DFT results

1. fcc Rh Σ9 (114)[1-10] symmetrical tilt grain boundary with B impurity, one solute atom per 1.23 nm²: DFT (r2SCAN) (remark: not checked against measurements; the fracture surfaces are metastable; the host has moments that may be an artifact) surface segregation energy from an interstitial site in bulk Rh, solute at its most stable site on either fracture surface (negative if bound) -1.24 eV